First-principles data

tetragonal TaV₂Mo₃ in P4/mmm, tetragonal by r2SCAN meta-GGA => V_zz(Ta) 1.23 ×10²¹ V/m², asymmetry parameter η of the Ta EFG tensor 0.00, modulus of the tantalum nuclear quadrupole coupling e²Qq/h 94.2 MHz, highest zero-field quadrupole resonance frequency of the Ta nuclei 20.2 MHz, V_zz(V) -0.36 ×10²¹ V/m², asymmetry parameter η of the V EFG tensor 0.00
C12H9Cl5FeN3P3 in P21/m by r²SCAN+rVV10 => V_zz(Fe) 10.6 ×10²¹ V/m², asymmetry parameter η of the Fe EFG tensor 0.31